Computed values

Within ωB97M-V/SMD//B3LYP-D4 with no outer waters, the aqueous conversion of [Fe(C2H3N3)(H2O)5]³⁺ (octahedral, sextet, ligand bound by 1 ring N, protonated at ring N) to [Fe(C2H3N3)(H2O)6]³⁺ (pentagonal bipyramidal, sextet, ligand bound by 1 ring N, protonated at ring N) (balanced by liquid water; ligand, in any protonation state: 1,2,4-triazole) (remark: not checked against measurements) is found to have a standard Gibbs energy change at 25 °C of 34.3 kJ/mol.
Ta on Si's site in TaSi2 (P6222) was studied in r2SCAN + defect scattering theory (remark: not checked against measurements), where its average residual resistivity per at.% over crystal directions, dilute limit equals 53.3 μΩ cm per at.%, its Δρ0,a/c in the dilute limit equals 60.1 μΩ cm per at.% and its specific residual resistivity along the c axis (dilute limit) equals 39.8 μΩ cm per at.%.
Mo on Al's site in Al8Mo3 (C2/m) (the 4i Al site whose nearest neighbor is Al at 2.65 Å, cell with β = 101°) was studied in RPBE + dilute-defect thermodynamics (remark: not checked against measurements), where its effective energy of formation of the defect at low temperature, stoichiometric crystal equals 2.51 eV.
the reaction Rh(MeCp)(chd)* → Rh(cyclo[CH2CHCHCHCHCH])(MeCp)* + H* on Rh(211) (chd: 1,3-cyclohexadiene) was studied in rev-vdW-DF2 (remark: DFT didn't follow the whole path), where its dTS(C-H), breaking bond equals 1.11 angstrom, its transition-state imaginary-mode wavenumber with immobile slab atoms, sign dropped equals 95 cm⁻¹, its transition-state net Bader charge of the adsorbate equals -0.06 e and its E_ZPE(TS) − E_ZPE(IS) equals -0.02 eV.
Within PBE0-D3(BJ)//ωB97X-D3(BJ), the gas-phase DEA pathway of W(CO)3(NH3) with W(CO)3⁻ as the ionic fragment and NH3 as the neutral fragment (remark: not checked against measurements) is found to have a thermochemical threshold Eth(0 K) of -0.21 eV.
The etch step (*N)2(*NH)SiH + HF(g) → (*N)2(*NH)SiF + H2(g) (HF replacing H) on β-Si3N4(0001) surface with 6.0 NH2 groups and 6.0 NH groups per nm² (1.50 nm² surface cell) was studied in RPBE//r2SCAN+rVV10 (remark: not checked against measurements), where its initial-state adsorption energy Ead (negative for binding) equals -0.25 eV, its energy of the separated products relative to the separated reactants equals -1.32 eV, its final-state energy relative to the separated reactants (products still adsorbed) equals -1.26 eV and its desorption energy of the gas-phase product equals -0.06 eV.
Within ωB97X-D3(BJ), the reactant complex of the gas-phase ligand exchange Ru(Me-amd)2(CO)2 + SiH2Cl2 → Ru(Me-amd)Cl(CO)2 + SiH2ClN(C(CH3)(NCH3))(CH3) (singlet; Me-amd: N,N'-dimethylacetamidinate) is found to have a Si-N bond distance (bond that forms during the reaction) of 1.89 angstrom and a MBO of the Si–N bond that forms in the reaction of 0.79.
Ti(OMe)4 adsorbed on amorphous HfO2 with 6.7 OH per nm² (coverage 0.84 per nm², intact) was studied in r2SCAN+rVV10 (remark: one small patch, and a learned potential made the glass; a bond of the surface opens), where its adsorbate charge state from Bader charge analysis (net charge, electron gain negative) equals -0.07 e and its VL shift upon adsorption equals -0.28 eV.
the TaCl4 + SiH3O dissociation channel of the isolated TaCl4(OSiH3) molecule was studied in B2GP-PLYP-D3(BJ)//ωB97X-D3(BJ) (remark: not checked against measurements), where its bond cleavage energy at 0 K equals 4.95 eV.
an anatase TiO2 supercell of 8 formula units with 1 Zn and 2 Sb substituting for Ti (stress-free P2 structure, lowest-energy arrangement identified) was studied in DFT (PBEsol) (remark: not checked against measurements), where its theoretical Eg equals 2.22 eV.
Within r2SCAN+rVV10, w-AlN:Sc with Sc at 33.3% of cation sites ((0001) film, +1% biaxial strain, one Al32Sc16N48 SQS) is found to have a volume/cation of 23.16 Å^3, a c/a ratio of 1.496, a ⟨u⟩ of 0.4012 and an in-plane film stress, averaged over the two in-plane directions (tensile > 0) of 2.8 GPa.
Within LAK on r2SCAN geometries, an O atom (bonded to 3 Ga and 1 Zn; to 2 Ga and 1 Zn without the defect; 3.29 Å from the defect) at interstitial H (charge -1; as a hydroxyl; nearest metals Ga at 2.4 Å, Zn at 2.4 Å, Ga at 2.7 Å, Ga at 2.9 Å and Ga at 2.9 Å) in a-GaZnO (Ga:Zn = 2:1) (remark: such values missed their lab check; a learned potential made the glass; metals trap two of the electrons, and in HSE06 such forms are almost never as stable as charge +1; includes a lasting rearrangement of the glass) is found to have an oxygen-17 quadrupolar coupling C_Q of 2.21 MHz.
Within RPBE//rev-vdW-DF2, the reaction Ru(EtCp)2* → Ru(cyclo[C(CH2CH3)CCHCHCH])(EtCp)* + H* on Ru(10-15) (remark: the barrier may be too low, as DFT didn't follow the whole path) is found to have a TS energy vs. gas-phase reactant of 0.31 eV.
V2AlC MAX phase (P63/mmc) (r2SCAN structure) was studied in LAK, where its G/A (ballistic) across (0001) equals 0.328 ×10¹⁵ S/m², its G/A (ballistic) across (10-10) equals 0.761 ×10¹⁵ S/m², its G/A (ballistic) across (11-20) equals 0.760 ×10¹⁵ S/m² and its G/A (ballistic) across (10-11) equals 0.752 ×10¹⁵ S/m².
Within r2SCAN+rVV10, the reaction Al* + TiCl4(g) → [1 Ti in Al's place, with 1 Cl adsorbed]* + AlCl3(g) at a top Al atom (originally bonded to 3 O) on a-Al2O3 surface, no adsorbates (1.11 nm² surface cell) (remark: not checked against measurements; one patch of a glass that a learned potential made) is found to have a reaction energy of the conversion of -0.56 eV.
C replacing Ga in zinc blende gallium arsenide (charge -1, defect conc. 1E20 cm-3, w/o free-carrier scattering) was studied in PBEsol (partly with r2SCAN force constants) + T-matrix and Boltzmann transport (remark: the same calculation in r2SCAN missed its lab check on dopants that give free carriers; the defect's scattering is probably a little low; from a small supercell, whose images affect the defect strongly; the force constants are rough), where its mode-averaged phonon-defect scattering rate at ν = 0.5 THz equals 0.078 ns⁻¹, its mode-averaged phonon-defect scattering rate at ν = 1 THz equals 1.6 ns⁻¹, its mode-averaged phonon-defect scattering rate at ν = 1.5 THz equals 13 ns⁻¹, its mode-averaged phonon-defect scattering rate at ν = 2 THz equals 34 ns⁻¹, its mode-averaged phonon-defect scattering rate at ν = 3 THz equals 50 ns⁻¹ and its mode-averaged phonon-defect scattering rate at ν = 4 THz equals 22 ns⁻¹.
Within ωB97M-V//ωB97X-D3(BJ), gaseous CH2ClBr (name: bromochloromethane) (remark: not checked against measurements; spin-contaminated; not a one-electron transition, so may not be a spectrum's first strong band) is found to have a vertical electron detachment energy of the weakly bound anionic fragment complex of 3.58 eV.
the gas-phase dissociative electron attachment e⁻ + tBu-amd → (CH3)2CNC(CH3)NC(CH3)3 + CH3⁻ (parent molecule: the neutral radical of the N,N'-di-tert-butylacetamidinato ligand) was studied in r2SCAN-D4//ωB97X-D3(BJ) (remark: not checked against measurements), where its thermochemical threshold Eth(0 K) equals 0.80 eV.
A Zn atom (bonded to 5 O; 4.00 Å from the defect) at an O vacancy (charge 0; the missing O was bonded to 3 In and 1 Ga; nearest metals Ga at 1.4 Å, In at 1.8 Å, In at 2.3 Å, In at 2.9 Å and Ga at 3.7 Å) in In-Ga-Zn oxide (amorphous, 3:2:1 metal atomic ratio) was studied in r2SCAN meta-GGA (remark: such values missed their lab check; a learned potential made the glass; the structure isn't a minimum in HSE06), where its ⁶⁷Zn quadrupole coupling constant (C_Q) equals -23.2 MHz and its asymmetry parameter η of the electric field gradient tensor equals 0.72.
Within CCSD(T)//ωB97X-D3(BJ), the gas-phase dissociative electron attachment e⁻ + SnMe3F → SnMe2F + CH3⁻ (remark: not checked against measurements) is found to have a thermochemical threshold Eth(0 K) of 2.96 eV.
Within r2SCAN on HSE06 geometries, C replacing O in hexagonal lanthanum oxide (charge -1, spin 1/2, on the O site with 6 La at a mean 2.73 Å, about D3d symmetry, nucleus: O with 4 La at 2.35 to 2.43 Å, 5.07 Å from the atom with the most spin, mean of 6 alike) is found to have an e²qQ/h for ¹⁷O of -0.46 MHz and a net unpaired spin inside the atomic Voronoi polyhedron of 0.006 electrons.
Within r2SCAN meta-GGA, an O atom (bonded to 3 In; 3.07 Å from the defect) at an O vacancy holding two H (charge 0; as two H on metals; the missing O was bonded to 4 In; nearest metals In at 1.9 Å, In at 2.4 Å, In at 2.6 Å, In at 3.5 Å and In at 3.6 Å) in amorphous In-Ga-Zn oxide (In:Ga:Zn = 2:1:1) (remark: such values missed their lab check; a learned potential made the glass; includes a lasting rearrangement of the glass) is found to have an oxygen-17 quadrupolar coupling C_Q of 4.37 MHz and an asymmetry parameter η of the electric field gradient tensor of 0.47.
An inhibitor layer of aniline (bound by aniline → C6H6N* + ½ H2) on bare molybdenum(110) (grafting density 0.7 molecules/nm², 1.54 nm² simulation cell) was studied in r2SCAN+rVV10, where its electronic work function (eWF) equals 4.17 eV.
Within rev-vdW-DF2, CH3CNCH3(ads) → CH3NCCH2(ads) + H(ads) on the Cu(111) surface (remark: this method missed its lab check) is found to have a forward barrier Ea,fwd, referenced to the adsorbed reactant of 1.50 eV.
interstitial N in a stack of amorphous HfO2 sandwiched between TiN(001) electrodes (interface 1, 2.2 Å from the electrode's surface plane, 8.6×10¹³ /cm²) was studied in HSE06 hybrid DFT (remark: one site in one model; the defect moves or rebonds away from this site; includes a wider rearrangement of the stack; not checked against measurements), where its formation energy with the electron reservoir at the electrode Fermi level and N2 molecules as the atomic reservoir equals -1.21 eV.
an isolated neutral He–Zn atom pair (lowest state found, referenced to the free atoms) was studied in scalar-relativistic Hartree-Fock (remark: not checked against measurements), where its E_int at R = 1.2 Å equals 6.168 eV, its E_int at R = 1.3 Å equals 4.460 eV, its E_int at R = 1.4 Å equals 3.329 eV, its E_int at R = 1.5 Å equals 2.549 eV, its E_int at R = 1.6 Å equals 1.990 eV and its E_int at R = 1.8 Å equals 1.252 eV.
the aqueous cleavage of the Ge-Ge bond of GeH2(GeH3)-GeH3 (a cluster model of germanium) by HF with HCl (extra explicit H2O: 3, etchant: 1 mol/L, preassociated, pathway: direct, no adduct) was studied in PBE0-D3(BJ)/SMD//B3LYP-D4 (remark: this method missed its lab check), where its relative Gibbs energy of the pre-reactive complex (25 °C, separated reactants as zero) equals 29.5 kJ/mol, its relative free energy of the TS (Ge-F formation, Ge-Ge cleavage and 2 H transfers, separated reactants = 0, 25 °C) equals 161.2 kJ/mol and its relative Gibbs energy of the post-reaction complex (25 °C, separated reactants as zero) equals 46.6 kJ/mol.
a shorted capacitor of polar (Pca21) Hf0.5Zr0.5O2 (001) between Mo(110) electrodes (8 cation planes thick, ordered alloy, at -2% biaxial strain, bcc Mo strained to fit the film, abrupt single-domain model, polarization counted from cubic fluorite, at the interface that the polarization points toward) was studied in r2SCAN+rVV10 (remark: not checked against measurements), where its areal density of Hf(film)–Mo(electrode) contacts equals 14.5 per nm², its d_min(Hf_film–Mo_electrode) equals 2.87 angstrom and its average Hf(film)–Mo(electrode) contact distance equals 3.25 angstrom.
Within ωB97M-V/SMD//B3LYP-D4, the aqueous reaction of water with the Y2O3 model cluster Y(OH)2(H2O)-OY(OH)2(H2O) that breaks the Y–O bond (neat H₂O, hydrolytic route, 3 added explicit H₂O) (remark: this method missed its lab check; rough, as its top isn't a saddle; the metal has fewer neighbors than in many solids, so may react far more easily than its film; the metal may hold too few waters; ωB97M-V's barriers on metals are below measured ones; forms with a further bridge, which can be much lower, were left out) is found to have an effective activation Gibbs energy at 25 °C (maximum rise above the lowest preceding minimum, reactants included) of 38.9 kJ/mol and a log10 of the reaction rate per bond in 1/s from the Eyring equation for pure water at 25 °C of 6.0.
the gas-phase reaction InFCl2 → InCl2 + F was studied in PBE0-D3(BJ) (remark: not checked against measurements), where its bond dissociation energy at 298 K (as an enthalpy) equals 420.9 kJ/mol and its ΔrS(298 K, 1 bar) equals 134 J/(mol K).
The reaction O-Si(SiCl3)Cl2* + H → O-Si(SiCl3)Cl* + HCl (ligand's removal by a hydrogen atom; following O-H* + Si2Cl6 → O-Si(SiCl3)Cl2* + HCl; the grafted Si is bonded to one O of the surface; SiCl3 = trichlorosilyl) on α-cristobalite SiO2(101) with 4.9 single silanols per nm² (1.63 nm² cell) was studied in r2SCAN+rVV10, where its Bader net atomic charge on the reacting Si atom, transition state equals 2.06 e, its Bader net atomic charge on the reacting Cl atom, transition state equals -0.52 e and its Bader net atomic charge on the reacting H atom, transition state equals 0.11 e.
Within transition-state theory on HSE06-D3(BJ)//r2SCAN+rVV10, tricarbonyl(trimethylenemethane)ruthenium adsorbed on a full inhibitor layer of acetylacetone (enol) (bound by Hacac + OH* → C5H7O2* + H2O; 3.0 per nm²), less one molecule per cell, on hydroxylated monoclinic ZrO2(-111), with 4.5 bridging OH per nm² (1.33 nm² cell) (remark: not checked against measurements; the reference layer relaxed to a lower form; with estimated vibrations) is found to have an Arrhenius desorption activation energy of the intact molecule at 250 °C of 0.56 eV, a log10[k_des,mol (s⁻¹)] at 150 °C of 10.9, a log10[k_des,mol (s⁻¹)] at 250 °C of 12.2 and a log10[k_des,mol (s⁻¹)] at 350 °C of 13.0.